Task: estimate the rev-vdW-DF2 result for an antiparallel bilayer of WS2 on MoS2 midway between AbA BaB and AbA CbC stacking (sites listed from the bottom up, capitals for anions, layers strained to match, external perpendicular electric field D/ε_0, positive pointing up, clamped ions) (remark: not checked against measurements).
Answer: energy relative to AbA BaB stacking at 2 V/nm 21.60 meV per unit cell